| compound | system | functional | remark | result |
|---|---|---|---|---|
| gaseous As(OEt)3 | name: triethoxyarsine | ωB97M-V//ωB97X-D3(BJ) | - | change in the cation's energy on relaxing from the neutral's geometry -0.69 eV |
| bare Cu(111) vs. methylated a-SiO2 as a SiOCH model (2.8 nm⁻² Si-CH3, 1.4 nm⁻² OH) | initial uptake of tricarbonyl(2,3-dimethylbutadiene)ruthenium after the inhibitor acetic acid (100 Pa; a full layer wherever it stays), at 10 Pa precursor | transition-state theory on r2SCAN+rVV10 (no better than guessing on published processes) | this method missed its lab check on sticking probabilities; first steps on ideal surfaces, not a film's selectivity; one patch of a glass that a learned potential made; the slab may have a lower form; this approach missed its lab check on selectivity; uptake on Cu(111) is rough; uptake on SiOCH may be too high | log10 of the uptake rate on Cu(111) over that on SiOCH (150 °C) -8.4; log10 of the uptake rate on Cu(111) over that on SiOCH (250 °C) -7.2; log10 of the uptake rate on Cu(111) over that on SiOCH (350 °C) -6.3 |